- an As vacancy near the interface of Al2O3 on Ga-terminated GaAs(001), 7.6 Å into the GaAs from interface 1, the upper cation-terminated (001) face of GaAs against Al2O3, at a site bonded to 4 Ga: r²SCAN (remark: one site in one model; a metastable level in HSE06; the defect moves or rebonds away from this site; not converged with the cell's size; the same calculation in HSE06 missed its lab check) -2/-3 trap level above the GaAs valence band edge 0.53 eV
- O_As substitutional at a three-Ga-backed As dangling-bond site near the HfO₂/GaAs(110) interface, lower GaAs (110) face against HfO₂, interface 2, 1.1 Å into GaAs: r²SCAN (remark: one site in one model; the defect moves or rebonds away from this site; includes a wider rearrangement of the stack; the same calculation in HSE06 missed its lab check) 0/-2 trap level above the GaAs valence band edge 0.38 eV